Simulation summary

Q: What does r²SCAN give for the tetragonal polymorph of Hf0.5Zr0.5O2 (P42/nmc) with 9.38% of its cation sites taken by Ga and 9.38% by P (fully relaxed Hf13Zr13Ga3P3O64 supercell, one special quasi-random structure) (remark: not checked against measurements; the tetragonal cell is distorted, and is tetragonal only on average)?
A: The shortest edge of the pseudocubic cell is 5.062 Å, the middle edge of the pseudocubic cell is 5.064 Å and the longest edge of the pseudocubic cell is 5.193 Å.

Q: What does r²SCAN give for Re at the Σ5 (310)[001] symmetric tilt grain boundary in bcc W (substituting on the most open W site, one solute atom per 0.79 nm²) (remark: this method missed its lab check)?
A: The segregation energy from a substitutional site in bulk W (negative if bound) is -0.17 eV.

Task: estimate the r²SCAN+rVV10 with HSE06 band edges result for substitutional Si on the Ge site (Si_Ge) in Ge4Se3S in P-1, #2 (ordered alloy, Wyckoff site 2i with 1 S and 2 Se neighbors at an average distance of 2.53 Å, chemical potentials of the pure elements) (remark: not checked against measurements).
Answer: formation energy with Fermi level in mid gap 0.43 eV and most stable charge with Fermi level in mid gap 0.00 e

Q: What does r²SCAN+rVV10 on rescaled r²SCAN geometries give for the bound C–vacancy pair, with the vacancy on the Si site, in nickel disilicide in Fm-3m, #225 (C next to 4 Si, one Ni atom moved from its own site to a site of Si, including the vacancy's formation, C taken from diamond, removed Si referred to the pure element) (remark: not checked against measurements)?
A: The solution energy (without zero-point energy) is 3.04 eV.

Task: estimate the rev-vdW-DF2//r²SCAN+rVV10 result for the ligand transfer F* + BCl3 → Cl* + BFCl2, which hands Cl to a top Al atom (originally bonded to 3 N and 3 F) on AlN(0001) at θ(F) = 0.75 ML with respect to top-layer Al (1.33 nm² surface cell) (remark: r2SCAN+rVV10 missed its lab check on barriers; a higher saddle may lie on the way; the polar slab has an unscreened field).
Answer: activation barrier (from the adsorbed state) 0.55 eV, transition-state energy (relative to the separated reactants) -1.27 eV and reverse barrier (from the adsorbed products) 0.62 eV

Q: What does PBEsol ΔSCF on r²SCAN+rVV10 geometries give for a Ga atom (bonded to 3 C, and to O of the surface) of intact adsorbed GaMe3 on amorphous Si2N2O with surface densities of 1.7 NH2, 3.4 OH and 3.4 NH per nm² (areal coverage of 0.85 per square nanometer) (remark: its lab check passed, but had no case like this; one small patch, and a learned potential made the glass; the surface is metastable, as it has a lower form; its calibration, in a metal, may not carry over)?
A: The core-level Ga 2p3/2 binding energy (from the vacuum level of the adsorbate-free surface, calibrated to one measured line) is 1121.15 eV.

Q: What does r²SCAN give for a pair made of substitutional C on the O site and substitutional Ta on the Hf site (C_O–Ta_Hf) in ferroelectric orthorhombic hafnium dioxide (charge +3, at a 3-fold site of O, C1 symmetry, local vibrational mode: the only one) (remark: its lab check passed, but had no case like this)?
A: The harmonic wavenumber is 963 cm-1 and the harmonic wavenumber (¹³C in place of ¹²C at the defect's C) is 933 cm-1.

Q: What does HSE give for N on C's site next to Ti on Si's site in 4H-SiC in P63mc (4H polytype, charge 0, spin 1/2, on the hexagonal site of C and the quasi-cubic site of Si, about Cs symmetry, nucleus: Si with 1 N at 1.83 Å and 3 C at 1.86 to 1.89 Å, 3.0 Å from the atom with the most spin)?
A: The net spin on the atom (in its Voronoi cell) is 0.007 electrons, the net s spin on the atom (in its PAW sphere) is 0.002 electrons and the net d spin on the atom (in its PAW sphere) is 0.003 electrons.

Q: What does PBEsol on r²SCAN geometries give for interstitial O (1.3 Å outside the electrode's outer plane; nearest its centre are O at 0.0 Å, W at 2.1 Å and W at 2.1 Å) in a stack of W(110)/m-HfO2(010)/W(110) stack with 5.6 extra O atoms per nm² (remark: atoms' shifts narrowly missed their lab check; one small model of the interface)?
A: The initial-state Hf 4f binding-energy shift caused by the defect (one atom 2.8 Å from the defect's centre) is 0.21 eV, the initial-state O 1s binding-energy shift caused by the defect (one atom 2.8 Å from the defect's centre) is 0.13 eV, the initial-state O 1s binding-energy shift caused by the defect (one atom 2.9 Å from the defect's centre) is 0.03 eV, the initial-state W 4f binding-energy shift caused by the defect (one atom 3.4 Å from the defect's centre, the lower in value of 2 sorts there) is -0.07 eV, the initial-state W 4f binding-energy shift caused by the defect (one atom 3.4 Å from the defect's centre, the higher in value of 2 sorts there) is 0.03 eV and the initial-state O 1s binding-energy shift caused by the defect (one atom 3.4 Å from the defect's centre) is -0.03 eV.

Q: What does ωB97M-V/C-PCM//B3LYP-D4 give for the aqueous cleavage of the Si-O bond of SiH2(GeH3)-OH (a cluster model of SiGe) by acid hydrolysis with H3O⁺ (3 further explicit waters, etchant at 1 mol/L, associative path) (remark: this method missed its lab check; probably too high, as the hydronium must stay beside the bond)?
A: The Gibbs energy barrier at 25 °C (largest rise from the reactants or any minimum reached first) is 46.8 kJ/mol and the log10 of the Eyring rate per bond in s⁻¹ (25 °C, 1 mol/L of etchant) is 4.6.

Task: estimate the HSE result for substitutional Al on an Zn site near the amorphous Al2O3/amorphous InGaZn4O7 interface (d = 3.8 Å from interface 2 into a-InGaZn4O7, local coordination 5 × O) (remark: one site in one model).
Answer: net spin moment (charge state +1) 0.00 μB, length of the Al atom's shortest bond, to O (charge state +1) 1.825 Å and intrinsic atomic orbital (IAO) charge of the Al atom (charge state +1) 1.19 e

Q: What does ωB97M-V//ωB97X-D3(BJ) give for gaseous Ni((CH3)3CNH)(acac) (acac: acetylacetonate)?
A: The ground-state spin multiplicity is 3.

Q: What does G0W0@r²SCAN + r²SCAN+rVV10 relaxation energies give for Sn on Sb's site in Al2SbAs in P-4m2 (an ordered alloy) (remark: not converged with the cell's size; spin-orbit coupling matters here, and is left out; not checked against measurements)?
A: The transition level above valence band (+1/0) is 0.19 eV.

Q: What does optB88-vdW//rev-vdW-DF2 give for the dissociation of Rh(CH2CHCH2)(CO)2* into Rh(CH2CHCH2)(CO)* and CO* on the Rh(211) surface precovered with CO at 7.5 nm⁻² (surface cell area 1.07 nm²) (remark: the same calculation in rev-vdW-DF2 missed its lab check on clean surfaces' barriers)?
A: The energy of the transition state relative to the gas-phase reactant is -1.80 eV.

Q: What does r²SCAN+rVV10 give for one triplet O2 molecule in glassy SiO_x at x = 1.5 (Si44O66 structural model) (most stable site in a single supercell, center 2.83 Å from the nearest unperturbed host atom, shortest guest–host distance d(O–O) = 2.88 Å, static) (remark: the glass is a bond-switching model; the search can miss sites where the gas takes an electron or reacts)?
A: The Bader charge of the molecule is -0.02 e, the share of the free molecule's spin that stays on it is 0.99, the bond length in the molecule is 1.224 Å, the largest displacement of an atom of the glass is 0.07 Å and the strain energy of the glass is 0.01 eV.

Task: estimate the HISS result for substitutional N on the O site (N_O) in zircon (ZrSiO4) (net magnetization 1 μB (q = 0), 0 μB (q = -1)) (remark: such values missed their lab check).
Answer: relaxation energy (charge 0, from the geometry of charge -1) 1.37 eV, Huang Rhys factor (charge 0, from the geometry of charge -1) 28, effective phonon energy (charge 0, along the 0/-1 configuration coordinate) 43 meV, relaxation energy (charge -1, from the geometry of charge 0) 1.34 eV, Huang Rhys factor (charge -1, from the geometry of charge 0) 26 and effective phonon energy (charge -1, along the 0/-1 configuration coordinate) 46 meV